At the DD-PBE0 on HSE06 geometries level, a vanadium-for-Si substitution in 4H-silicon carbide (4H polytype, charge -1, spin 1, on the quasi-cubic site of Si, about C3v symmetry, nucleus: C with 3 Si at 1.85 Å and 1 V at 2.06 Å, 2.06 Å from the atom with the most spin) shows an isotropic ¹³C hyperfine coupling constant of -13.1 MHz, an axial component b of the carbon-13 hyperfine tensor (A∥ = a + 2b) of 0.60 MHz and a local spin population from Voronoi analysis of 0.005 electrons.

According to PBEsol on HSE06 geometries, the (C_O + Ta_Hf) complex in monoclinic hafnium oxide (charge -2, spin 1/2, on the O site with 4 Hf at a mean 2.20 Å, about C1 symmetry, nucleus: C with 1 Ta at 2.03 Å and 3 Hf at 2.14 to 2.19 Å, part of the defect, 2.03 Å from the atom with the most spin) has an isotropic ¹³C hyperfine coupling constant of -8.42 MHz, an axial component b of the carbon-13 hyperfine tensor (A∥ = a + 2b) of 2.52 MHz and a local spin population from Voronoi analysis of 0.022 electrons.

According to r2SCAN on HSE06 geometries, the (Be_C + Cᵢ) complex in diamond (carbon) (charge -1, spin 1/2, about C1 symmetry, nucleus: C with 4 C at 1.49 to 1.56 Å, 2.17 Å from the atom with the most spin) (remark: this charge is never the stable one; in a test radical the isotropic part was over 25% off the all-electron value) has an isotropic ¹³C hyperfine coupling constant of 45.5 MHz and an axial component b of the carbon-13 hyperfine tensor (A∥ = a + 2b) of 4.27 MHz.

At the PBEsol on HSE06 geometries level, the (C_Si + In_Si) complex in silicon (charge 0, spin 1/2, about Cs symmetry, nucleus: C with 3 Si at 1.94 to 1.95 Å and 1 In at 2.31 Å, part of the defect, 4.17 Å from the atom with the most spin) (remark: the cell is far too small for this state) shows an isotropic ¹³C hyperfine coupling constant of -0.01 MHz, an axial component b of the carbon-13 hyperfine tensor (A∥ = a + 2b) of 1.03 MHz and a local spin population from Voronoi analysis of 0.008 electrons.